Simulation summary

BaYZrPdAu (Cmcm) was studied in DFT-r2SCAN, where its average volume per atom equals 29.0 Å³ per atom.
Ga3Te2 (P-3m1) was studied in r2SCAN+rVV10, where its average volume per atom equals 28.2 Å³ per atom.
Tl₉InTe₆ (I4/m, #87) was studied in r2SCAN+rVV10, where its average volume per atom equals 31.7 Å³ per atom.
TiTa3N6 (C2/m) was studied in DFT-r2SCAN, where its average volume per atom equals 11.8 Å³ per atom.
Within DFT-r2SCAN, CrRu₃Al₂ (P-3m1, #164) is found to have an average volume per atom of 13.2 Å³ per atom.
SrNb₂ (Pmma, #51) was studied in DFT-r2SCAN, where its average volume per atom equals 29.9 Å³ per atom.
Within DFT-r2SCAN, Ti₄ON₄ (I4/m, #87) is found to have an average volume per atom of 10.0 Å³ per atom.
HfAl₃Si (Pmmn, #59) was studied in DFT-r2SCAN, where its average volume per atom equals 16.8 Å³ per atom.
Within r2SCAN+U, Y₃GaO₆ (R-3, #148) is found to have an average volume per atom of 13.4 Å³ per atom.
Within DFT-r2SCAN, TlVO₃ (Pm-3m, #221) is found to have an average volume per atom of 11.4 Å³ per atom.
Within DFT-HSE06, Ac₄Ni₅Hf₄Sn₃Sb₂F₁₀ (P3m1, #156) is found to have an average volume per atom of 17.5 Å³ per atom.
Within DFT-HSE06, Cu₂MgIn₂S₅ (Cm, #8) is found to have an average volume per atom of 21.8 Å³ per atom.